hexagonal ZrB2 in P6/mmm, no. 191, Cr diffusion via vacancies, substitutional on the Zr site, paired with a Zr vacancy, chemical potentials limited by the elemental phases or spontaneous vacancy formation, competing compounds neglected by PBEsol on r2SCAN geometries (remark: the same calculation in r2SCAN missed its lab check; may not be converged with the cell's size; diffusion in real samples may be far faster) → activation energy for diffusion including vacancy formation in the zirconium-rich limit 10.73 eV, activation energy for diffusion including vacancy formation in the boron-rich limit 7.49 eV
hexagonal TiB2 in P6/mmm, no. 191, In diffusion via vacancies, substitutional on the Ti site, paired with a Ti vacancy, chemical potentials limited by the elemental phases or spontaneous vacancy formation, competing compounds neglected by optB86b-vdW on r2SCAN geometries (remark: the same calculation in r2SCAN missed its lab check; may not be converged with the cell's size; diffusion in real samples may be far faster) → activation energy for diffusion including vacancy formation in the titanium-rich limit 10.63 eV, activation energy for diffusion including vacancy formation in the boron-rich limit 7.34 eV
MoP in P-6m2, Na migration by the vacancy mechanism, on Mo's site, paired with a vacancy of Mo, rich limits set by the pure elements or spontaneous vacancies, ignoring other compounds by optB86b-vdW on r2SCAN geometries (remark: the same calculation in r2SCAN missed its lab check; a structure wasn't relaxed in its final electronic state; diffusion in real samples may be far faster) → activation energy for diffusion including vacancy formation in the molybdenum-rich limit 5.92 eV, activation energy for diffusion including vacancy formation in the phosphorus-rich limit 4.55 eV
TaN in P-62m, Mo migration by the vacancy mechanism, on Ta's site, paired with a vacancy of Ta, rich limits set by the pure elements or spontaneous vacancies, ignoring other compounds by r2SCAN (remark: this method missed its lab check; may not be converged with the cell's size; diffusion in real samples may be far faster) → activation energy for diffusion including vacancy formation in the tantalum-rich limit 6.73 eV, activation energy for diffusion including vacancy formation in the nitrogen-rich limit 4.03 eV
orthorhombic IrSi in Pnma, no. 62, vanadium diffusion via vacancies, Ir-site species + V_Ir pair, cell setting b < a < c, chemical-potential range cut off by elemental precipitation or spontaneous vacancies, stability against other compounds not imposed by PBEsol on r2SCAN geometries (remark: the same calculation in r2SCAN missed its lab check; an upper bound; diffusion in real samples may be far faster) → activation energy for diffusion including vacancy formation in the iridium-rich limit 4.81 eV, activation energy for diffusion including vacancy formation in the silicon-rich limit 3.35 eV
cubic ZrN in Fm-3m, no. 225, Rh diffusion via vacancies, substitutional on the N site, paired with a N vacancy, chemical potentials limited by the elemental phases or spontaneous vacancy formation, competing compounds neglected by PBEsol on r2SCAN geometries (remark: the same calculation in r2SCAN missed its lab check; diffusion in real samples may be far faster) → activation energy for diffusion including vacancy formation in the zirconium-rich limit 3.28 eV, activation energy for diffusion including vacancy formation in the nitrogen-rich limit 6.25 eV
cubic HfN in Fm-3m, no. 225, Ir diffusion via vacancies, substitutional on the N site, paired with a N vacancy, chemical potentials limited by the elemental phases or spontaneous vacancy formation, competing compounds neglected by RPBE on r2SCAN geometries (remark: the same calculation in r2SCAN missed its lab check; diffusion in real samples may be far faster) → activation energy for diffusion including vacancy formation in the hafnium-rich limit 2.93 eV, activation energy for diffusion including vacancy formation in the nitrogen-rich limit 3.69 eV
cubic TiRu in Pm-3m, no. 221, Cd diffusion via vacancies, substitutional on the Ru site, paired with a Ru vacancy, chemical potentials limited by the elemental phases or spontaneous vacancy formation, competing compounds neglected by r2SCAN (remark: this method missed its lab check; an upper bound; diffusion in real samples may be far faster) → activation energy for diffusion including vacancy formation in the ruthenium-rich limit 6.92 eV, activation energy for diffusion including vacancy formation in the titanium-rich limit 5.22 eV
tetragonal Ti2N in P4_2/mnm, no. 136, Cd diffusion via vacancies, substitutional on the Ti site, paired with a Ti vacancy, chemical potentials limited by the elemental phases or spontaneous vacancy formation, competing compounds neglected by RPBE on r2SCAN geometries (remark: the same calculation in r2SCAN missed its lab check; diffusion in real samples may be far faster) → activation energy for diffusion including vacancy formation in the titanium-rich limit 4.72 eV, activation energy for diffusion including vacancy formation in the nitrogen-rich limit 2.95 eV
cubic W in Pm-3n, no. 223, Rh diffusion via vacancies, on the W sublattice, in a pair with one W vacancy by optB86b-vdW on r2SCAN geometries (remark: the same calculation in r2SCAN missed its lab check on differences between solutes) → activation energy of diffusion with equilibrium vacancies 6.48 eV, activation energy of diffusion at a fixed vacancy concentration 2.87 eV
hexagonal NbSi2 in P6_222, no. 180, vacancy-mediated Nb self-diffusion, self-diffusion, μ limits set by elemental reference phases or by vacancy formation energy reaching zero, no competing compounds included by optB86b-vdW on r2SCAN geometries (remark: the same calculation in r2SCAN missed its lab check; an upper bound; diffusion in real samples may be far faster) → activation energy for diffusion including vacancy formation in the niobium-rich limit 8.21 eV, activation energy for diffusion including vacancy formation in the silicon-rich limit 6.62 eV
NbAl3 in I4/mmm, Sn migration by the vacancy mechanism, on Al's site, paired with a vacancy of Al, rich limits set by the pure elements or spontaneous vacancies, ignoring other compounds by RPBE on r2SCAN geometries (remark: the same calculation in r2SCAN missed its lab check; diffusion in real samples may be far faster) → activation energy for diffusion including vacancy formation in the niobium-rich limit 2.06 eV, activation energy for diffusion including vacancy formation in the aluminum-rich limit 2.61 eV
orthorhombic Mo2C in Pbcn, no. 60, Ca diffusion via vacancies, substituting for Mo, with an Mo vacancy partner, cell setting a < c < b, rich conditions bounded by the elemental phases or by spontaneous vacancy formation, other compounds neglected by PBEsol on r2SCAN geometries (remark: the same calculation in r2SCAN missed its lab check; diffusion in real samples may be far faster) → activation energy for diffusion including vacancy formation in the molybdenum-rich limit 5.49 eV, activation energy for diffusion including vacancy formation in the carbon-rich limit 5.18 eV
tetragonal MoSi2 in I4/mmm, no. 139, Sb diffusion via vacancies, substitutional on the Si site, paired with a Si vacancy, chemical potentials limited by the elemental phases or spontaneous vacancy formation, competing compounds neglected by optB86b-vdW on r2SCAN geometries (remark: the same calculation in r2SCAN missed its lab check; may not be converged with the cell's size; diffusion in real samples may be far faster) → activation energy for diffusion including vacancy formation in the molybdenum-rich limit 1.57 eV, activation energy for diffusion including vacancy formation in the silicon-rich limit 2.26 eV
orthorhombic ZrSi2 in Cmcm, no. 63, Ni diffusion via vacancies, replacing Si, paired with a vacancy on the Si sublattice, axis lengths c < a < b, element-rich limits from the pure elements or spontaneous vacancy formation, ignoring other compounds by optB86b-vdW on r2SCAN geometries (remark: the same calculation in r2SCAN missed its lab check; diffusion in real samples may be far faster) → activation energy for diffusion including vacancy formation in the zirconium-rich limit 1.32 eV, activation energy for diffusion including vacancy formation in the silicon-rich limit 2.33 eV
hexagonal Hf in P6_3/mmc, no. 194, Si diffusion via vacancies, on the Hf sublattice, in a pair with one Hf vacancy by RPBE on r2SCAN geometries (remark: the same calculation in r2SCAN missed its lab check on differences between solutes) → activation energy of diffusion with equilibrium vacancies 3.06 eV, activation energy of diffusion at a fixed vacancy concentration 0.81 eV